Relaxed structures from a DFT study of Re on Pt's site at the 1/2⟨110⟩ 60° dislocation in Pt (Fm-3m)

They can include metastable forms and reference structures, such as a clean host or a free molecule. Learned potentials proposed many of the starting structures, and made any amorphous part.

The defect in the dipole's cell (Pt629Re), relaxed in PBEsol with the first 423 atoms held:
630
Lattice="42.2779 0 -0.6929 1.1936 27.1104 0.6847 0 0 8.3149" pbc="T T T"
Pt 24.826 0.915 -0.37
Pt 19.886 1.14 -0.294
Pt 26.504 3.087 -0.287
Pt 40.86 10.074 -0.264
Pt 42.398 12.442 -0.335
Pt 14.929 1.365 -0.198
Pt 28.166 5.28 -0.194
Pt 23.306 5.441 -0.23
Pt 25.012 7.633 -0.173
Pt 39.349 7.726 -0.17
Pt 41.211 3.319 -0.053
Pt 33.006 5.25 -0.098
Pt 37.839 5.403 -0.083
Pt 29.799 7.508 -0.136
Pt 34.577 7.553 -0.115
Pt 26.667 9.852 -0.117
Pt 39.685 1.034 0.012
Pt 36.293 3.096 -0.031
Pt 23.578 12.271 -0.046
Pt 20.491 14.74 0.061
Pt 6.497 8.136 0.16
Pt 19.104 19.406 0.208
Pt 20.867 21.591 0.25
Pt 3.283 10.302 0.276
Pt 22.611 23.738 0.27
Pt 1.832 7.935 0.397
Pt 19.376 26.111 0.375
Pt 3.902 3.552 0.641
Pt 0.425 5.613 0.55
Pt 2.385 1.282 0.67
Pt 5.384 5.79 0.67
Pt 7.409 1.505 0.841
Pt 22.359 1.022 1.047
Pt 17.409 1.259 1.143
Pt 24.053 3.176 1.091
Pt 12.444 1.446 1.191
Pt 28.954 3.017 1.151
Pt 19.124 3.394 1.151
Pt 9.064 3.68 1.159
Pt 30.59 5.237 1.244
Pt 25.738 5.352 1.16
Pt 20.866 5.542 1.173
Pt 15.929 5.752 1.247
Pt 27.405 7.556 1.227
Pt 22.625 7.728 1.214
Pt 41.734 7.829 1.162
Pt 33.849 3.011 1.324
Pt 14.135 3.605 1.255
Pt 35.419 5.313 1.308
Pt 40.266 5.507 1.277
Pt 10.762 5.854 1.346
Pt 32.19 7.507 1.269
Pt 36.963 7.631 1.253
Pt 17.899 7.949 1.26
Pt 13.284 8.148 1.343
Pt 24.306 9.941 1.27
Pt 19.616 10.17 1.302
Pt 42.171 1.156 1.377
Pt 38.747 3.204 1.353
Pt 8.763 8.133 1.436
Pt 14.958 10.408 1.369
Pt 21.236 12.392 1.36
Pt 16.558 12.638 1.411
Pt 2.049 26.11 1.411
Pt 7.009 26.345 1.436
Pt 10.299 10.499 1.458
Pt 11.866 12.784 1.473
Pt 18.149 14.861 1.467
Pt 13.451 15.044 1.499
Pt 8.742 15.061 1.545
Pt 19.773 17.083 1.526
Pt 15.062 17.283 1.539
Pt 10.327 17.362 1.539
Pt 7.154 19.589 1.536
Pt 3.893 21.74 1.505
Pt 8.726 21.892 1.52
Pt 5.439 24.047 1.453
Pt 5.625 10.413 1.583
Pt 7.17 12.741 1.56
Pt 4.032 14.919 1.631
Pt 5.595 17.263 1.58
Pt 21.477 19.298 1.577
Pt 2.381 19.417 1.591
Pt 16.719 19.502 1.596
Pt 11.931 19.631 1.558
Pt 13.566 21.857 1.617
Pt 10.327 24.161 1.561
Pt 4.186 8.041 1.68
Pt 0.937 10.184 1.742
Pt 2.468 12.557 1.679
Pt 18.426 21.693 1.653
Pt 20.14 23.853 1.695
Pt 15.229 24.049 1.711
Pt 21.849 25.993 1.715
Pt 11.971 26.372 1.709
Pt 16.908 26.219 1.792
Pt 2.878 5.714 1.933
Pt 1.406 3.435 2.005
Pt 4.893 1.414 2.082
Pt 41.839 25.987 2.124
Pt 6.46 3.672 2.175
Pt 24.826 0.915 2.402
Pt 42.398 12.442 2.437
Pt 19.886 1.14 2.478
Pt 9.943 1.492 2.474
Pt 26.504 3.087 2.484
Pt 21.594 3.28 2.498
Pt 23.306 5.441 2.541
Pt 40.859 10.074 2.507
Pt 14.929 1.365 2.573
Pt 16.637 3.508 2.587
Pt 28.166 5.28 2.577
Pt 18.411 5.65 2.59
Pt 8.079 5.824 2.644
Pt 29.799 7.508 2.636
Pt 25.012 7.633 2.599
Pt 39.349 7.726 2.602
Pt 20.252 7.835 2.617
Pt 36.293 3.096 2.741
Pt 41.211 3.319 2.719
Pt 11.615 3.668 2.662
Pt 33.006 5.25 2.674
Pt 37.839 5.403 2.688
Pt 13.394 5.828 2.683
Pt 34.577 7.553 2.657
Pt 15.576 8.061 2.684
Pt 26.667 9.852 2.654
Pt 21.955 10.049 2.667
Pt 17.285 10.295 2.717
Pt 23.578 12.271 2.726
Pt 39.685 1.034 2.783
Pt 11.017 8.177 2.773
Pt 12.629 10.482 2.798
Pt 18.898 12.518 2.77
Pt 14.214 12.732 2.826
Pt 20.491 14.74 2.833
Pt 2.986 23.939 2.84
Pt 4.534 26.236 2.789
Pt 6.497 8.136 2.932
Pt 7.97 10.47 2.898
Pt 9.519 12.784 2.899
Pt 15.803 14.967 2.87
Pt 11.096 15.078 2.904
Pt 17.423 17.193 2.923
Pt 7.96 17.331 2.938
Pt 12.695 17.344 2.923
Pt 4.767 19.512 2.939
Pt 9.541 19.634 2.925
Pt 1.466 21.637 2.916
Pt 6.312 21.83 2.886
Pt 11.142 21.902 2.95
Pt 7.883 24.131 2.87
Pt 9.486 26.403 2.935
Pt 3.283 10.302 3.048
Pt 4.817 12.664 3.001
Pt 6.387 15.004 2.968
Pt 3.231 17.173 3.01
Pt 19.104 19.406 2.98
Pt 14.325 19.58 2.967
Pt 20.867 21.591 3.021
Pt 15.994 21.783 3.035
Pt 22.611 23.738 3.042
Pt 12.779 24.121 3.044
Pt 1.679 14.814 3.077
Pt 17.681 23.958 3.103
Pt 19.376 26.111 3.147
Pt 1.832 7.935 3.169
Pt 14.443 26.308 3.173
Pt 0.425 5.613 3.322
Pt 2.385 1.282 3.441
Pt 3.902 3.552 3.412
Pt 5.385 5.79 3.442
Pt 7.409 1.505 3.613
Pt 22.359 1.022 3.818
Pt 17.409 1.259 3.915
Pt 28.954 3.017 3.923
Pt 24.053 3.176 3.863
Pt 19.124 3.394 3.923
Pt 9.064 3.68 3.931
Pt 25.738 5.352 3.931
Pt 20.866 5.543 3.944
Pt 41.734 7.829 3.933
Pt 12.444 1.446 3.963
Pt 14.135 3.605 4.027
Pt 30.59 5.237 4.016
Pt 40.266 5.507 4.048
Pt 15.929 5.752 4.018
Pt 32.19 7.507 4.04
Pt 27.405 7.556 3.998
Pt 36.963 7.631 4.025
Pt 22.625 7.728 3.986
Pt 17.9 7.949 4.032
Pt 24.306 9.941 4.042
Pt 42.171 1.156 4.149
Pt 33.849 3.011 4.096
Pt 38.747 3.204 4.125
Pt 35.419 5.313 4.079
Pt 10.763 5.854 4.118
Pt 13.284 8.148 4.114
Pt 19.616 10.17 4.074
Pt 14.958 10.408 4.14
Pt 21.236 12.392 4.132
Pt 8.763 8.133 4.208
Pt 10.299 10.499 4.23
Pt 16.558 12.638 4.183
Pt 11.866 12.784 4.245
Pt 18.149 14.861 4.239
Pt 5.439 24.047 4.225
Pt 2.049 26.11 4.182
Pt 7.009 26.345 4.208
Pt 7.17 12.741 4.331
Pt 13.451 15.044 4.271
Pt 8.742 15.061 4.316
Pt 19.773 17.083 4.298
Pt 15.062 17.283 4.311
Pt 10.327 17.362 4.311
Pt 21.477 19.298 4.349
Pt 7.153 19.589 4.308
Pt 11.931 19.631 4.33
Pt 3.893 21.74 4.277
Pt 8.726 21.892 4.292
Pt 10.327 24.161 4.332
Pt 5.625 10.413 4.355
Pt 2.468 12.557 4.45
Pt 4.032 14.919 4.403
Pt 5.595 17.263 4.352
Pt 2.381 19.417 4.362
Pt 16.719 19.502 4.367
Pt 18.426 21.693 4.425
Pt 13.566 21.857 4.389
Pt 4.186 8.041 4.452
Pt 0.937 10.184 4.514
Pt 20.14 23.853 4.467
Pt 15.229 24.049 4.482
Pt 21.849 25.992 4.487
Pt 11.971 26.372 4.48
Pt 16.908 26.219 4.564
Pt 2.878 5.714 4.705
Pt 1.406 3.435 4.777
Pt 4.894 1.414 4.854
Pt 6.46 3.672 4.947
Pt 41.839 25.987 4.895
Pt 24.826 0.915 5.174
Pt 19.886 1.14 5.25
Pt 9.943 1.492 5.246
Pt 42.398 12.442 5.208
Pt 14.929 1.365 5.345
Pt 26.504 3.087 5.256
Pt 21.594 3.28 5.27
Pt 28.166 5.28 5.349
Pt 23.306 5.441 5.313
Pt 40.859 10.074 5.279
Pt 16.638 3.508 5.359
Pt 11.615 3.668 5.433
Pt 33.006 5.25 5.445
Pt 18.412 5.65 5.362
Pt 8.079 5.824 5.416
Pt 29.799 7.508 5.408
Pt 25.012 7.633 5.37
Pt 34.577 7.553 5.428
Pt 39.349 7.726 5.373
Pt 20.252 7.835 5.389
Pt 26.667 9.852 5.426
Pt 21.955 10.049 5.439
Pt 36.293 3.096 5.513
Pt 41.211 3.319 5.491
Pt 37.839 5.403 5.46
Pt 13.394 5.828 5.455
Pt 15.576 8.061 5.456
Pt 11.017 8.177 5.545
Pt 17.285 10.295 5.489
Pt 23.578 12.271 5.498
Pt 18.898 12.518 5.542
Pt 39.685 1.034 5.555
Pt 12.629 10.482 5.569
Pt 14.214 12.732 5.597
Pt 20.491 14.74 5.604
Pt 15.803 14.967 5.641
Pt 2.986 23.939 5.612
Pt 7.883 24.131 5.642
Pt 4.534 26.236 5.56
Pt 6.497 8.136 5.703
Pt 7.97 10.47 5.67
Pt 9.519 12.784 5.67
Pt 6.387 15.004 5.739
Pt 11.096 15.078 5.675
Pt 17.423 17.193 5.695
Pt 7.96 17.331 5.71
Pt 12.695 17.344 5.695
Pt 4.767 19.512 5.711
Pt 9.541 19.634 5.697
Pt 14.325 19.58 5.739
Pt 1.465 21.637 5.688
Pt 6.312 21.83 5.658
Pt 11.142 21.902 5.722
Pt 9.486 26.403 5.706
Pt 3.283 10.302 5.819
Pt 4.817 12.664 5.772
Pt 1.679 14.814 5.848
Pt 3.231 17.173 5.782
Pt 19.104 19.406 5.751
Pt 20.867 21.591 5.793
Pt 15.994 21.783 5.807
Pt 22.61 23.738 5.813
Pt 12.779 24.121 5.815
Pt 1.832 7.935 5.94
Pt 17.68 23.958 5.875
Pt 19.376 26.111 5.919
Pt 14.443 26.308 5.944
Pt 0.425 5.613 6.093
Pt 2.385 1.282 6.213
Pt 3.902 3.552 6.184
Pt 5.385 5.79 6.213
Pt 7.409 1.505 6.384
Pt 22.359 1.022 6.59
Pt 24.053 3.176 6.634
Pt 17.409 1.259 6.687
Pt 12.444 1.446 6.735
Pt 28.954 3.017 6.695
Pt 19.124 3.394 6.695
Pt 9.064 3.68 6.702
Pt 25.738 5.352 6.703
Pt 20.866 5.543 6.716
Pt 41.734 7.829 6.705
Pt 14.135 3.605 6.798
Pt 30.59 5.237 6.788
Pt 40.266 5.507 6.82
Pt 15.929 5.752 6.79
Pt 32.19 7.507 6.812
Pt 27.405 7.556 6.77
Pt 36.963 7.631 6.797
Pt 22.625 7.728 6.758
Pt 17.9 7.949 6.803
Pt 24.306 9.941 6.814
Pt 19.616 10.17 6.846
Pt 42.171 1.156 6.921
Pt 33.849 3.011 6.867
Pt 38.747 3.204 6.897
Pt 35.419 5.313 6.851
Pt 10.762 5.854 6.889
Pt 13.284 8.148 6.886
Pt 14.958 10.408 6.912
Pt 21.236 12.392 6.904
Pt 8.763 8.133 6.98
Pt 10.299 10.499 7.002
Pt 16.558 12.638 6.954
Pt 11.866 12.784 7.017
Pt 18.149 14.861 7.011
Pt 13.451 15.044 7.042
Pt 3.893 21.74 7.048
Pt 5.439 24.047 6.996
Pt 2.049 26.11 6.954
Pt 7.009 26.345 6.979
Pt 5.625 10.413 7.126
Pt 7.17 12.741 7.103
Pt 8.742 15.061 7.088
Pt 19.773 17.083 7.07
Pt 5.595 17.263 7.123
Pt 15.062 17.283 7.083
Pt 10.327 17.362 7.083
Pt 21.477 19.298 7.12
Pt 2.381 19.417 7.134
Pt 16.719 19.502 7.139
Pt 7.153 19.589 7.08
Pt 11.931 19.631 7.101
Pt 8.726 21.892 7.063
Pt 10.327 24.161 7.104
Pt 4.186 8.041 7.224
Pt 2.468 12.557 7.222
Pt 4.032 14.919 7.174
Pt 18.426 21.693 7.196
Pt 13.566 21.857 7.16
Pt 20.14 23.853 7.239
Pt 0.937 10.184 7.286
Pt 15.229 24.049 7.254
Pt 21.849 25.992 7.259
Pt 16.908 26.219 7.336
Pt 11.971 26.372 7.252
Pt 1.406 3.435 7.549
Pt 2.878 5.714 7.477
Pt 4.893 1.414 7.625
Pt 6.46 3.672 7.718
Pt 41.839 25.987 7.667
Pt 9.943 1.492 8.018
Pt 21.594 3.28 8.042
Pt 16.637 3.508 8.131
Pt 18.411 5.65 8.134
Pt 11.615 3.668 8.205
Pt 8.079 5.824 8.187
Pt 13.393 5.828 8.227
Pt 20.252 7.835 8.16
Pt 15.576 8.061 8.227
Pt 21.955 10.049 8.211
Pt 11.017 8.177 8.317
Pt 17.285 10.295 8.261
Pt 12.629 10.482 8.341
Pt 18.898 12.518 8.314
Pt 4.533 26.236 8.332
Pt 7.97 10.47 8.442
Pt 14.214 12.732 8.369
Pt 9.519 12.784 8.442
Pt 15.803 14.967 8.413
Pt 11.096 15.078 8.447
Pt 6.312 21.83 8.429
Pt 2.986 23.939 8.384
Pt 7.883 24.131 8.414
Pt 4.817 12.664 8.544
Pt 6.387 15.004 8.511
Pt 17.423 17.193 8.467
Pt 7.96 17.331 8.482
Pt 12.695 17.344 8.467
Pt 4.767 19.512 8.483
Pt 9.541 19.634 8.468
Pt 14.325 19.58 8.511
Pt 1.465 21.637 8.46
Pt 11.142 21.902 8.493
Pt 9.485 26.403 8.478
Pt 1.679 14.814 8.62
Pt 3.231 17.173 8.554
Pt 15.994 21.783 8.578
Pt 17.68 23.958 8.647
Pt 12.779 24.121 8.587
Pt 14.443 26.308 8.716
Pt 29.763 0.769 -0.29
Pt 39.258 14.586 -0.263
Pt 36.132 9.884 -0.159
Pt 37.694 12.225 -0.211
Pt 31.407 2.978 -0.137
Pt 31.404 9.784 -0.118
Pt 28.277 12.087 -0.078
Pt 32.986 12.097 -0.124
Pt 29.867 14.365 -0.053
Pt 34.554 14.428 -0.138
Pt 34.729 0.798 -0.014
Pt 25.17 14.496 0.009
Pt 31.436 16.706 -0.038
Re 32.95 19.042 -0.025
Pt 26.766 16.726 0.051
Pt 22.11 16.962 0.119
Pt 28.431 18.984 0.077
Pt 31.127 21.257 0.056
Pt 23.826 19.185 0.162
Pt 25.825 21.384 0.175
Pt 27.614 23.528 0.165
Pt 29.299 25.688 0.228
Pt 32.694 23.493 0.252
Pt 24.327 25.874 0.278
Pt 34.343 25.634 0.586
Pt 39.347 25.862 0.75
Pt 36.373 21.341 0.782
Pt 37.829 23.591 0.78
Pt 42.8 23.825 0.781
Pt 41.309 21.531 0.867
Pt 27.291 0.828 1.021
Pt 39.901 19.207 1.015
Pt 40.047 12.329 1.114
Pt 41.606 14.701 1.059
Pt 38.449 16.842 1.138
Pt 38.498 9.97 1.181
Pt 35.339 12.149 1.224
Pt 36.909 14.479 1.19
Pt 35.217 19.009 1.228
Pt 32.253 0.735 1.261
Pt 29.037 9.793 1.27
Pt 33.768 9.817 1.253
Pt 30.634 12.071 1.287
Pt 25.925 12.167 1.324
Pt 32.209 14.387 1.29
Pt 33.749 16.735 1.273
Pt 37.202 0.909 1.405
Pt 27.516 14.4 1.364
Pt 22.829 14.613 1.422
Pt 29.095 16.655 1.394
Pt 30.715 18.959 1.391
Pt 24.439 16.837 1.474
Pt 26.145 19.073 1.51
Pt 28.367 21.305 1.505
Pt 33.62 21.271 1.457
Pt 30.134 23.462 1.513
Pt 23.327 21.486 1.602
Pt 25.104 23.626 1.605
Pt 26.81 25.769 1.619
Pt 0.87 17.068 1.681
Pt 31.792 25.656 1.716
Pt 35.264 23.442 2.027
Pt 36.842 25.728 2.111
Pt 40.323 23.709 2.184
Pt 42.279 19.314 2.331
Pt 38.859 21.424 2.261
Pt 40.794 16.956 2.443
Pt 29.761 0.769 2.482
Pt 39.257 14.585 2.511
Pt 37.543 19.098 2.504
Pt 31.407 2.978 2.635
Pt 36.133 9.877 2.609
Pt 32.988 12.093 2.645
Pt 37.694 12.223 2.561
Pt 34.552 14.416 2.629
Pt 36.098 16.733 2.6
Pt 31.405 9.782 2.652
Pt 28.28 12.091 2.693
Pt 29.861 14.352 2.718
Pt 31.418 16.638 2.739
Pt 32.968 18.995 2.702
Pt 34.723 0.794 2.758
Pt 25.169 14.494 2.78
Pt 26.764 16.724 2.822
Pt 30.944 21.281 2.839
Pt 22.109 16.961 2.89
Pt 28.432 18.982 2.853
Pt 23.82 19.183 2.931
Pt 25.803 21.383 2.947
Pt 27.608 23.526 2.934
Pt 32.662 23.455 3.016
Pt 29.291 25.693 2.999
Pt 24.327 25.874 3.05
Pt 34.325 25.623 3.354
Pt 36.347 21.338 3.547
Pt 39.342 25.859 3.522
Pt 41.309 21.532 3.637
Pt 37.821 23.583 3.55
Pt 42.799 23.825 3.552
Pt 27.289 0.829 3.794
Pt 41.606 14.7 3.831
Pt 39.915 19.203 3.785
Pt 40.047 12.328 3.886
Pt 38.443 16.84 3.906
Pt 32.249 0.733 4.032
Pt 29.036 9.793 4.042
Pt 33.768 9.813 4.025
Pt 38.497 9.969 3.953
Pt 35.341 12.13 3.997
Pt 36.902 14.477 3.96
Pt 35.214 19.002 4.032
Pt 30.634 12.061 4.06
Pt 25.926 12.165 4.095
Pt 27.512 14.399 4.137
Pt 32.209 14.359 4.065
Pt 33.749 16.678 4.066
Pt 37.197 0.906 4.175
Pt 22.829 14.612 4.194
Pt 29.089 16.65 4.165
Pt 24.437 16.834 4.246
Pt 30.719 18.955 4.173
Pt 33.618 21.294 4.248
Pt 26.126 19.07 4.281
Pt 28.322 21.3 4.279
Pt 30.117 23.475 4.295
Pt 23.319 21.483 4.375
Pt 25.099 23.625 4.378
Pt 26.809 25.766 4.391
Pt 0.87 17.069 4.453
Pt 31.791 25.652 4.488
Pt 35.257 23.445 4.801
Pt 36.831 25.72 4.881
Pt 38.864 21.422 5.025
Pt 40.323 23.709 4.955
Pt 42.28 19.313 5.106
Pt 40.792 16.956 5.214
Pt 29.76 0.768 5.255
Pt 37.694 12.223 5.332
Pt 39.257 14.585 5.279
Pt 37.544 19.096 5.262
Pt 31.407 2.977 5.406
Pt 31.404 9.781 5.426
Pt 36.133 9.877 5.386
Pt 32.987 12.089 5.42
Pt 34.552 14.416 5.407
Pt 36.097 16.735 5.379
Pt 34.722 0.793 5.529
Pt 28.279 12.091 5.466
Pt 29.861 14.352 5.49
Pt 31.42 16.64 5.496
Pt 25.17 14.494 5.553
Pt 26.764 16.725 5.596
Pt 28.432 18.98 5.609
Pt 32.951 19.016 5.559
Pt 30.938 21.278 5.6
Pt 22.11 16.961 5.662
Pt 23.821 19.184 5.708
Pt 25.806 21.384 5.72
Pt 27.608 23.524 5.712
Pt 32.661 23.439 5.793
Pt 29.29 25.689 5.774
Pt 24.327 25.873 5.821
Pt 34.322 25.622 6.127
Pt 36.384 21.337 6.314
Pt 37.831 23.588 6.32
Pt 42.8 23.826 6.323
Pt 39.344 25.862 6.292
Pt 41.31 21.532 6.409
Pt 27.291 0.827 6.566
Pt 41.606 14.701 6.603
Pt 39.901 19.207 6.554
Pt 38.498 9.97 6.726
Pt 40.047 12.329 6.658
Pt 36.908 14.479 6.729
Pt 38.448 16.842 6.675
Pt 32.251 0.732 6.804
Pt 29.036 9.793 6.813
Pt 33.769 9.817 6.798
Pt 30.634 12.069 6.833
Pt 35.338 12.148 6.767
Pt 32.209 14.382 6.841
Pt 35.217 19.01 6.822
Pt 37.201 0.908 6.946
Pt 25.925 12.167 6.866
Pt 27.517 14.401 6.911
Pt 29.097 16.655 6.936
Pt 33.742 16.727 6.86
Pt 22.829 14.613 6.965
Pt 24.439 16.838 7.018
Pt 30.707 18.961 6.961
Pt 33.677 21.258 7.026
Pt 26.147 19.075 7.051
Pt 28.372 21.303 7.057
Pt 23.328 21.486 7.148
Pt 30.136 23.454 7.077
Pt 0.87 17.068 7.225
Pt 25.103 23.626 7.15
Pt 26.809 25.768 7.163
Pt 31.789 25.65 7.252
Pt 35.278 23.445 7.569
Pt 40.327 23.711 7.727
Pt 36.842 25.728 7.65
Pt 38.867 21.429 7.802
Pt 42.276 19.314 7.876
Pt 40.793 16.959 7.986
Pt 37.55 19.101 8.039
Pt 36.119 16.727 8.143
